First-principles data

When tetragonal Al5Pd4Co (P4/mmm) is calculated with optPBE-vdW, the DOS within ~0.2 eV of EF is 0.357 states/eV per atom, the spin polarization P close to the Fermi level is 0.84 % and the max. atomic spin moment ms is 0.506 μB.
When cubic Cu4PtPd3 (Im-3m) is calculated with DFT-r2SCAN, the atomic volume is 13 Å³ per atom.
We ran HLE17 on monoclinic Sb6S4Se2Te3 (Cm) and found that its computed Eg (direct) is 0.696 eV.
When the (001) surface of orthorhombic MoTa3 (Pmma) (thickness t = 9.2 Å) is calculated with DFT-r2SCAN, the workfunction is 4.9 eV.
We ran MACE-MPA-0 (machine-learned potential) on the neutral V_Y defect (next to 2 N and 4 O) in rhombohedral Y3NO3 (R-3m) (pure-element reservoirs, 28-atom supercell) and found that its formation enthalpy is 8.2 eV.
We ran DFT-PBEsol on the neutral P_i defect in trigonal ordered K1.5Na0.5PO3F (P-3m1) (pure-element reservoirs, 42-atom supercell) and found that its formation enthalpy is 4.3 eV.
When the neutral F_i defect in trigonal ordered Cd0.5Zn0.5S0.125Se0.875 (P3m1) (supercell of 48 atoms) is calculated with DFT-HSE06 (remark: doubtful), the total spin moment per cell is 0.000 μB and the max. atomic spin moment ms is 0.043 μB.
We ran r2SCAN+rVV10 on a neutral O vacancy (site 3 of 3) in Fe2P2O7 (C2/m) (33-atom cell, from the pure elements) (remark: doubtful: it includes the strain energy of another functional's geometry) and found that its formation enthalpy is 4.0 eV.
We ran DFT-r2SCAN on a neutral Mg vacancy in MgYHgTl (F-43m) (32-atom cell) and found that its average outward displacement of the defect's nearest neighbors is -0.108 angstrom and its maximum host-atom displacement Δr_max is 0.124 angstrom.
We ran vdW-DF3-opt1 on monoclinic Pt2TaSe2S3Te (Cm) (remark: doubtful: it includes the strain energy of another functional's geometry) and found that its E_mix (ref. TaPt2Se5Te and TaPt2S5Te, both Cm) is -28.97 meV per atom.
When the (010) surface of Y2CoSi2 (C2/m) (4.1 Å film) is calculated with HSE12, the workfunction is 3.5 eV.
When the (100) surface of tetragonal MnW2Ti (P4/nmm) (thickness t = 8.6 Å) is calculated with vdW-DF-C09 (remark: doubtful), the DOS within ~0.2 eV of EF is 0.918 states/eV per atom.
We ran DFT-r2SCAN on the (110) surface of YCuP (I41md) (6.9 Å film) and found that its DOS within ~0.2 eV of EF is 0.424 states/eV per atom.
We ran r2SCAN-L on As substituting for P in Y2PTe (R-3m) (25% As) and found that its DOS within ~0.4 eV of EF is 0.368 states/eV per atom.
When the (100) surface of Ba3Pt7Ga2 (C2/m) (13.8 Å film) is calculated with DFT-PBEsol, the DOS within ~0.2 eV of EF is 0.446 states/eV per atom.
When rhombohedral TiBaO3 (R3m) is calculated with DFT-HSE06, the conduction-band effective mass is 1.28 m_e. As measured, TiBaO3 (P4mm) has an electron mass of 6.5 m_e (n-type).
We ran DFT-r2SCAN on the Se_Sb defect in rhombohedral BiNi2Sc2Sb (R3m) (14.3% Se doping) and found that its lattice parameter a is 4.334 angstrom, its cell parameter along the c axis is 21.28 angstrom, its average distance from the dopant site to its 4 nearest neighbors is 2.606 angstrom and its atomic volume change ΔΩ/Ω0 is -0.736 %.
When the neutral Sr_Ba defect in tetragonal ZnSrBa2 (P4/mmm) (pure-element reservoirs, 32-atom supercell) is calculated with DFT-HSE06 (remark: doubtful: it includes the strain energy of another functional's geometry), the formation enthalpy is 0.0 eV.
We ran DFT-r2SCAN on the neutral Ba_Bi defect in hexagonal Bi3Au3Ba (P6_3/m) (pure-element reservoirs, 28-atom supercell) and found that its formation enthalpy is -2.0 eV.
When the neutral V_N defect (site 4 of 4) in trigonal ordered Ga1.5Al1.5N2As (P3m1) (pure-element reservoirs, 36-atom supercell) is calculated with PET-OMat-S (machine-learned potential), the formation enthalpy is 2.6 eV.
When the neutral C_Si defect (site 2 of 2) in trigonal MoTiSi2C4 (P3m1) (supercell of 32 atoms) is calculated with DFT-r2SCAN, the DOS within ~0.4 eV of EF is 0.337 states/eV per atom.
We ran DFT-PBEsol on monoclinic ZnHgCdS3 (P2_1) and found that its bulk modulus is 66 GPa.
When trigonal Pd2Co4Fe2Mn (P3m1) is calculated with mBEEF (remark: doubtful: it includes the strain energy of another functional's geometry), the ΔEf is 0.0 eV atom⁻¹.
When the (10-11) surface of rhombohedral Cu4Co (R-3m) (thickness t = 8.6 Å) is calculated with DFT-PBEsol, the γ_surf is 2.1 J m-2.